CoCuSn2 in P-3m1; DFT-HSE06; formation energy: 0.14 eV per atom
AuNi in Pm-3m; RPA@r²SCAN; formation energy: 0.07 eV per atom